Hf5ZrN6 in C2/m was studied in DFT-r2SCAN, where its ε_2 at 3 eV excluding the intraband (Drude) term equals 0.84 and its ε_2 at 5 eV excluding the intraband (Drude) term equals 2.1.